Calculated properties

With GGA-PBE, we obtain for B2 CoHf (remark: not the ground state; doubtful) a mean density of states in a window of roughly ±0.2 eV centred on E$_{F}$ of 0.910 states/eV per atom and a largest atomic spin magnetic moment of 0.806 Bohr magnetons.
Calculations on orthorhombic Cu$_{2}$GeMnS$_{4}$ (+4.5% [001]/[100] shear strain) with TASK yield a net magnetization of 0.62 μB/atom.
With r²SCAN, we obtain for tetragonal CCd$_{2}$K$_{4}$S$_{2}$ [#123] a calculated band gap of 0.00 eV.
With rVV10, we obtain for orthorhombic Mo$_{3}$Se$_{2}$SnTe$_{6}$ [#44] a mean density of states in a window of roughly ±0.4 eV centred on E$_{F}$ of 0.338 states/eV per atom.
Calculations on a two-dimensional (2D) nanosheet of SSe$_{3}$Sn$_{4}$Te$_{4}$ (biaxially strained in plane by -1%) with GGA-PBE (remark: doubtful) yield an electron work function of 5.33 eV.
Calculations on hexagonal AuCSc [#186] with PET-MAD-S 1.6 (machine-learned potential) yield a heat of formation of 0.02 eV per atom.
Calculations on 2H-gallium antimonide with PET-OMat-S (machine-learned potential) yield a volume per atom of 30.0 Å³ per atom.
Calculations on monoclinic niobium pentoxide [#11] (-2.4% uniaxial strain parallel to [100]) with optB88-vdW yield a directionally averaged hole effective mass (harmonic mean) of 2.944 m₀.